one-shot HSE06 on r2SCAN+rVV10 orbitals and geometries run on free-standing (101) slab of polar orthorhombic (Pca21) ZrO2 with 8 cation layers, polar axis c, with 1 × (O replaced by N on the positive face and H⁺ added on the negative face) per 37 Å² cell (remark: not checked against measurements; sensitive to the arrangement of H; the k-mesh can miss a band edge) finished: ionization potential of the positively poled surface = 6.61 eV, ionization energy (IE) at the face with negative polarization charge = 6.17 eV, electron affinity (EA) on the face with positive polarisation charge = 2.04 eV, E_vac − E_CBM at the negative polar face = 1.59 eV, calculated energy band gap (counting any surface states) = 4.58 eV
one-shot HSE06 on r2SCAN+rVV10 orbitals and geometries run on a free-standing (100) film of 6 cation layers cut from brookite (Pbca) TiO2, indexed on a 9.2 × 5.4 × 5.1 Å cell, bare (remark: this method missed its lab check; the k-mesh can miss a band edge) finished: depth of the bulk valence band maximum below the average of the two surface vacuum levels = 8.72 eV
one-shot HSE06 on r2SCAN+rVV10 orbitals and geometries run on a free-standing (010) film of 6 cation layers cut from antipolar orthorhombic (Pbca) Hf0.5Zr0.5O2, indexed on a 10.0 × 5.2 × 5.1 Å cell, Hf and Zr in alternate planes, in-plane lattice relaxed, with areas as cut, bare (remark: not checked against measurements; the k-mesh can miss a band edge) finished: depth of the valence band maximum below the higher of the two surface vacuum levels = 9.06 eV, ionization potential (IP) at the face with the lower vacuum level = 8.22 eV, electron affinity referenced to the higher of the slab's two vacuum levels = 4.30 eV, electron affinity E_ea of the termination with the lower vacuum energy = 3.46 eV, calculated energy band gap (counting any surface states) = 4.77 eV
r2SCAN+rVV10 run on free-standing (100) slab of polar orthorhombic (Pca21) HfO2 with 6 cation layers, polar axis c, with 1 × (O added as a peroxide) on each face per 25 Å² cell (remark: not checked against measurements; the k-mesh can miss a band edge) finished: ionization energy averaged over both surfaces = 7.43 eV, E_vac − E_CBM averaged over both faces = 2.88 eV, calculated energy band gap (counting any surface states) = 4.56 eV
r2SCAN+rVV10 run on a free-standing (11-20) film of 5 cation layers cut from α (corundum, R-3c) Ga2O3, indexed on a 5.0 × 5.0 × 13.4 Å cell, bare (remark: not checked against measurements; the k-mesh can miss a band edge) finished: ionization energy averaged over both surfaces = 7.44 eV, E_vac − E_CBM averaged over both faces = 5.00 eV, calculated energy band gap (counting any surface states) = 2.44 eV
r2SCAN+rVV10 run on free-standing α-Al2O3(0001) slab (corundum, R-3c) with 8 cation layers, indexed on a 4.8 × 4.8 × 13.0 Å cell, with 2 HF taken up on each face per 20 Å² cell (remark: not checked against measurements; sensitive to the arrangement of H; the k-mesh can miss a band edge) finished: depth of the valence band maximum below the higher of the two surface vacuum levels = 7.29 eV, ionization potential (IP) at the face with the lower vacuum level = 5.80 eV
r2SCAN+rVV10 run on unsupported w-GaN(10-10) film (P6_3mc, 6 cation layers), 2×1 cell, with 2 NH3 taken up on each face per 33 Å² cell (remark: not checked against measurements; sensitive to the arrangement of H; the k-mesh can miss a band edge) finished: ionization energy averaged over both surfaces = 5.36 eV, E_vac − E_CBM averaged over both faces = 2.75 eV, calculated energy band gap (counting any surface states) = 2.60 eV